First-principles data

| Crystal | Space group | Theory | Volume per atom [Å^3/atom] |
|---|---|---|---|
| Ti-Nb-Mo compound TiNbMo | Fmm2, No. 42 | r2SCAN+rVV10 | 16.6 |
| Cl48K7PbRb16Rh8 | Cm, No. 8 | r²SCAN | 32.8 |